Within DFT-PBEsol, In3NiSe6V2 [#189] is found to have a total magnetic moment per atom of 0.21 μB per atom.
AgLiS6Ta2 [#146] was studied in DFT-r2SCAN (remark: doubtful), where its static dielectric constant κ equals 43.5.
Se2TeY2 [#164] was studied in MACE-MPA-0 (machine-learned potential), where its VRH shear modulus G equals 17.29 GPa, its E_Hill equals 46.77 GPa, its stiffness matrix element C11 equals 75.03 GPa, its stiffness matrix element C12 equals 46.69 GPa, its stiffness matrix element C13 equals 42.90 GPa and its stiffness matrix element C33 equals 64.72 GPa.
CoNiTe4 [#14] was studied in OFR2 (remark: doubtful: it includes the strain energy of another functional's geometry), where its ΔEf equals -0.21 eV/atom.